First-principles data

PBE0-D3(BJ) predicts that the gas-phase reaction AlEt3(NMe3) → AlEt3 + NMe3 has a d(Al-N) to the leaving ligand in the reactant of 2.085 Å, a cumulative Wiberg-Mayer bond order of the leaving ligand to the remaining fragment of 0.39, a k_rel (relaxed force constant) of the bond undergoing dissociation of 101 N/m, a q_Bader(leaving ligand) in the reactant of 0.01 e and an electronic dissociation energy to unrelaxed fragments of 154 kJ mol⁻¹.